Compound  Case  Method  Remark  Result
Si0.5Ge0.5(100) 2×1 with a single H bonded to each dimer atom  etch step (*Ge)(*GeH)(*Si)SiH + HF(g) + H2O(g) → (*Ge)(*GeH)(*Si)SiF + H2(g) + H2O(g) (HF replacing H, with H2O as the proton's relay), reactant-state bonds at one Si centre: r(Si–H) = 1.49 Å, r(Si–Si) = 2.36 Å, r(Si–Ge) = 2.40/2.45 Å, cell area = 1.22 nm²  transition-state theory on r2SCAN+rVV10  this method missed its lab check on barriers; one random arrangement of the alloy  base-10 logarithm of the forward rate constant in s⁻¹ at 25 °C, with the adsorbed state as the initial state -3.7; base-10 logarithm of the forward rate constant in s⁻¹ at 250 °C, with the adsorbed state as the initial state 2.9; base-10 logarithm of the forward rate constant in s⁻¹ at 600 °C, with the adsorbed state as the initial state 6.4
uncovered Ti(0001) surface  reaction MoCl5 → MoCl4* + Cl* (dissociative adsorption), A = 1.19 nm² per surface cell  transition-state theory on rev-vdW-DF2//r2SCAN+rVV10  r2SCAN+rVV10 missed its lab check on barriers; its electronic state is in doubt; r2SCAN+rVV10's magnetism here may be an artefact  base-10 logarithm of the rate constant (s⁻¹) at 100 °C, with the adsorbed state as the initial state 11.4; base-10 logarithm of the rate constant (s⁻¹) at 200 °C, with the adsorbed state as the initial state 11.6; base-10 logarithm of the rate constant (s⁻¹) at 300 °C, with the adsorbed state as the initial state 11.7; base-10 logarithm of the rate constant (s⁻¹) at 400 °C, with the adsorbed state as the initial state 11.8
hydroxylated α-Al2O3 substrate, (0001) face, bridging OH site density 15.3 nm⁻²  reaction O-H* + AlCl3 → O-AlCl2* + HCl (first ligand exchange), A = 1.37 nm² per surface cell  transition-state theory on HSE06-D3(BJ)//r2SCAN+rVV10  r2SCAN+rVV10 missed its lab check on barriers; the products lie above the transition state  base-10 logarithm of the rate constant (s⁻¹) at 100 °C, with the adsorbed state as the initial state -0.7; base-10 logarithm of the rate constant (s⁻¹) at 200 °C, with the adsorbed state as the initial state 2.2; base-10 logarithm of the rate constant (s⁻¹) at 300 °C, with the adsorbed state as the initial state 4.2; base-10 logarithm of the rate constant (s⁻¹) at 400 °C, with the adsorbed state as the initial state 5.5
H-covered (000-1) surface of In0.25Ga0.75N  reaction Mg(C5H5)2(g) + H* → MgC5H5* + C5H6(g) (exchange with a surface group; the molecule's C atom bonds to the surface group's H atom, and the rest of the molecule stays on the surface) at a surface N atom, θ_H = 0.75 ML, cell area 1.11 nm²  transition-state theory on rev-vdW-DF2//r2SCAN+rVV10  not checked against measurements; a higher saddle may lie on the way; a lower path may exist; one random arrangement of the alloy  base-10 logarithm of the rate constant (s⁻¹) at 700 °C, with the adsorbed state as the initial state 2.1; base-10 logarithm of the rate constant (s⁻¹) at 900 °C, with the adsorbed state as the initial state 4.0; base-10 logarithm of the rate constant (s⁻¹) at 1100 °C, with the adsorbed state as the initial state 5.4
otherwise H-covered Si(001)-2×1  reaction Si3H8(g) → Si2H5* + SiH3* (dissociative adsorption) at the two atoms of one dimer (bare Si and bare Si), 2.36 nm² cell  transition-state theory on HSE06-D3(BJ)//r2SCAN+rVV10 with a ωB97M-V cluster correction  r2SCAN+rVV10 missed its lab check on barriers; a lower path may exist  base-10 logarithm of the rate constant (s⁻¹) at 800 °C, with the adsorbed state as the initial state 9.4; base-10 logarithm of the rate constant (s⁻¹) at 1000 °C, with the adsorbed state as the initial state 10.0
otherwise clean Si(001)-2×1 with one Sb atom at the other end of the first atom's dimer  reaction Cl* + H* → HCl(g) (recombinative desorption) at neighbouring atoms of two dimers in one row (Si-Cl and Si-H), A = 2.36 nm² per surface cell  transition-state theory on r2SCAN+rVV10  this method missed its lab check on barriers; the products lie above the transition state; the saddle may be that of another motion  log10(k/s⁻¹) at 400 °C -6.6; log10(k/s⁻¹) at 600 °C -1.9; log10(k/s⁻¹) at 800 °C 1.1; log10(k/s⁻¹) at 1000 °C 3.1
α-cristobalite SiO2(101) with single silanols (one OH per surface Si) at 4.9 per nm²  reaction O-SiH2(NHtBu)* + NH3 → O-SiH2(NH2)* + tBuNH2 (co-reactant's ligand exchange; following O-H* + SiH2(NHtBu)2 → O-SiH2(NHtBu)* + tBuNH2; the grafted Si is bonded to one O of the surface), A = 1.63 nm² per surface cell  transition-state theory on rev-vdW-DF2//r2SCAN+rVV10  r2SCAN+rVV10 missed its lab check on barriers; a higher saddle may lie on the way; a lower path may exist; the products lie above the transition state  base-10 logarithm of the rate constant (s⁻¹) at 300 °C, with the adsorbed state as the initial state 4.2; base-10 logarithm of the rate constant (s⁻¹) at 400 °C, with the adsorbed state as the initial state 5.3
hydrogen-terminated Si(001)-2×1 surface with one gallium atom on the nearest equivalent top-layer site that is not bonded to the reacting site  reaction H* + H* → H2(g) (recombinative desorption) at neighbouring atoms of two dimers in one row (Si-H and Si-H), Ga not H-terminated, 2.36 nm² slab cell  transition-state theory on RPBE//r2SCAN+rVV10  r2SCAN+rVV10 missed its lab check on barriers  log10(k/s⁻¹) at 400 °C -1.3; log10(k/s⁻¹) at 600 °C 2.3; log10(k/s⁻¹) at 800 °C 4.5; log10(k/s⁻¹) at 1000 °C 6.1
otherwise uncovered germanium (001) surface with 2×1 periodicity  reaction SiH2* → Si* + H2(g) (elimination from an adsorbed fragment; the group's H leaves with one of its own H atoms) bridging neighbouring atoms of two dimers in one row (Ge and Ge), A = 2.56 nm² per surface cell  transition-state theory on rev-vdW-DF2//r2SCAN+rVV10  not checked against measurements  log10(k/s⁻¹) at 300 °C -1.5; log10(k/s⁻¹) at 400 °C 0.8; log10(k/s⁻¹) at 500 °C 2.5
β-Si3N4(0001) surface with 6.0 NH2/nm² and 6.0 NH/nm²  reaction N-MoCl4* + NH3 + NH3 → N-MoCl3(NH2)* + NH3·HCl (co-reactant's ligand exchange; following N-H* + MoCl5 → N-MoCl4* + HCl; the grafted Mo is bonded to one N of the surface; one surface proton has also moved), A = 1.50 nm² per surface cell  transition-state theory on r2SCAN+rVV10  this method missed its lab check on barriers; the products lie above the transition state; the saddle may be that of another motion  base-10 logarithm of the rate constant (s⁻¹) at 100 °C, with the adsorbed state as the initial state -1.2; base-10 logarithm of the rate constant (s⁻¹) at 200 °C, with the adsorbed state as the initial state 1.5; base-10 logarithm of the rate constant (s⁻¹) at 300 °C, with the adsorbed state as the initial state 3.2; base-10 logarithm of the rate constant (s⁻¹) at 400 °C, with the adsorbed state as the initial state 4.5
adsorbate-free AlN(10-10)  etch step *NH2 + *NH → *N + NH3(g) (NH3 forming from NH2 and a neighbouring NH; once the site has reacted with 3 HCl), surface area of 0.93 nm² per cell  transition-state theory on HSE06-D3(BJ)//r2SCAN+rVV10  not checked against measurements; the initial surface may have a lower form; the products lie above the transition state  log10(k/s⁻¹) for barrier crossing at 25 °C -39.5; log10(k/s⁻¹) for barrier crossing at 250 °C -16.6; log10(k/s⁻¹) for barrier crossing at 600 °C -4.4
Mo(110) at a terrace loading of 3.6 Br/nm²  etch step *MoBr + *Br → MoBr2(g) (the Mo is an adatom, and takes Br from the terrace), surface area of 1.12 nm² per cell  transition-state theory on rev-vdW-DF2//r2SCAN+rVV10  not checked against measurements; the products lie above the transition state  log10(k/s⁻¹) for barrier crossing at 25 °C 8.9; log10(k/s⁻¹) for barrier crossing at 250 °C 10.5; log10(k/s⁻¹) for barrier crossing at 600 °C 11.3
NH2/H-terminated GaN(10-10) (one NH2 per surface Ga, one H per surface N)  reaction N-GaMe2* + NH2 → N-GaMe(CH2)* + NH3 (hydrogen abstraction by a radical; following N-H* + GaMe3 → N-GaMe2* + CH4; the grafted Ga is bonded to one N and one NH2 of the surface), in-plane supercell area of 0.99 nm²  transition-state theory on r2SCAN+rVV10  not checked against measurements  log_10 k(300 °C) for barrier crossing by the adsorbed reactant (k in s⁻¹) 9.7; log_10 k(400 °C) for barrier crossing by the adsorbed reactant (k in s⁻¹) 9.8
unmodified (-111) face of monoclinic-phase HfO2  ligand transfer O* + TiF4 → O-TiF3* + F*, which hands F to a top Hf atom (originally bonded to 6 O), surface area of 1.31 nm² per cell  transition-state theory on ωB97M-V//r2SCAN+rVV10  not checked against measurements; a higher saddle may lie on the way; the barrier may be largely the molecule's release from another site  base-10 logarithm of the forward rate constant in s⁻¹ at 150 °C, with the adsorbed state as the initial state 9.8; base-10 logarithm of the forward rate constant in s⁻¹ at 250 °C, with the adsorbed state as the initial state 10.6; base-10 logarithm of the forward rate constant in s⁻¹ at 350 °C, with the adsorbed state as the initial state 11.1
clean Si(001)-2×1  reaction C (adatom) + Si (top layer) → C (top layer) + Si (adatom) (an adatom's exchange into the top layer), 2.36 nm² cell  transition-state theory on r2SCAN+rVV10  not checked against measurements  log10(k/s⁻¹) at 400 °C 5.5; log10(k/s⁻¹) at 600 °C 7.3; log10(k/s⁻¹) at 800 °C 8.3; log10(k/s⁻¹) at 1000 °C 9.1
hydroxylated β-Ga2O3(010), with 5.8 terminal OH and 5.8 bridging OH per nm²  reaction O-H* + (O)2GaMe* → (O)3Ga* + CH4 (later ligand exchange; following O-H* + GaMe3 → O-GaMe2* + CH4 and then O-H* + O-GaMe2* → (O)2GaMe* + CH4; the grafted Ga is bonded to two O and two OH of the surface), 1.37 nm² cell  transition-state theory on ωB97M-V//r2SCAN+rVV10  r2SCAN+rVV10 missed its lab check on barriers  log10(k/s⁻¹) at 100 °C -9.3; log10(k/s⁻¹) at 200 °C -4.7; log10(k/s⁻¹) at 300 °C -1.7; log10(k/s⁻¹) at 400 °C 0.5